Simulation summary

We ran HSE06+D3 on AgHg2InTe4 (I-42m, No. 121) and found that its energy of formation is -0.25 eV per atom.

When Ag16Zn8ZrSi7Se32 (I-4, No. 82) is calculated with r2SCANh, the energy of formation is -0.55 eV per atom.

When Pr6SiN4 (Cmcm) is calculated with r2SCAN, the energy of formation is -1.25 eV per atom.

When half-Heusler NbRuSb is calculated with r2SCAN+rVV10, the energy of formation is -0.52 eV per atom.

When Ge2Te3 (C2/m) is calculated with r2SCAN, the energy of formation is -0.04 eV per atom.

When Ru3Rh7 (C2/m) is calculated with r2SCAN, the energy of formation is 0.03 eV per atom.

We ran r2SCAN on ThRhSb (F-43m, No. 216) and found that its energy of formation is -1.18 eV per atom.

When BaSr3Sn4O12 (Pm, No. 6) is calculated with HSE06, the energy of formation is -2.26 eV per atom.

We ran r2SCAN on LiV72Ge23N24 (Fmm2, No. 42) and found that its energy of formation is -0.79 eV per atom.

We ran r2SCAN on BaBe2Si2O7 (Pmn21, No. 31) and found that its energy of formation is -3.16 eV per atom.

We ran r2SCAN+rVV10 on Li2TiF6 (P42/mnm, No. 136) and found that its energy of formation is -3.54 eV per atom.

We ran r2SCAN+rVV10 on Cs8K8Pb15RhCl48 (P-1, No. 2) and found that its energy of formation is -1.76 eV per atom.

When Zn2GaO2N (Cmc21, No. 36) is calculated with r2SCAN, the energy of formation is -1.29 eV per atom.

When HgCd3Se4 (P-43m, No. 215) is calculated with HSE06, the energy of formation is -0.65 eV per atom.

When double perovskite La2MgZrO6 is calculated with HSE06, the energy of formation is -3.44 eV per atom.

We ran r2SCAN on Pt4Cu3Ge (I4/mmm) and found that its energy of formation is -0.27 eV per atom.

When Nd2Mo4O15 (P-1) is calculated with HSE06, the energy of formation is -2.42 eV per atom.

When ThCu2As2 (Pnma, No. 62) is calculated with r2SCAN, the energy of formation is -0.76 eV per atom.

We ran r2SCAN on W3B (Cmcm, No. 63) and found that its energy of formation is -0.12 eV per atom.

When CaSn (Cmcm, No. 63) is calculated with r2SCAN, the energy of formation is -0.75 eV per atom. Experiment gives it a formation enthalpy of -38 kcal/mol (298 K).

When Cu2ZrSn (Fm-3m, No. 225) is calculated with r2SCAN, the energy of formation is -0.17 eV per atom.

When Zr3Cu4Si4 (Immm) is calculated with r2SCAN, the energy of formation is -0.62 eV per atom.

When YSc15Ge16O56 (R-3m, No. 166) is calculated with r2SCAN, the energy of formation is -2.78 eV per atom.

We ran r2SCAN+rVV10 on Na2SrO2 (P-3m1, No. 164) and found that its energy of formation is -2.03 eV per atom.